Computed values

rhombohedral Li2TaNbO6 in R3 ((0001)-plane biaxial strain: -0.8%) was studied in PBEsol (remark: doubtful), where its electron effective mass equals 1.36 mₑ.